First-principles data

| formula | symmetry | system | functional | remark | harmonic mean of the directional hole effective masses [mₑ] |
|---|---|---|---|---|---|
| Hf2TiZrS8 | P2/m | - | LAK | - | 0.595 |
| MoSeTe | P6_3mc | nanosheet, 2-layer-thick film | r2SCAN | doubtful | 1.984 |
| cadmium chloride | R-3m | nanosheet, number of layers: 1 | PBE+D3(BJ) | doubtful | 1.111 |
| Cd2HfSiO6 | Cm | - | PBE | doubtful | 2.062 |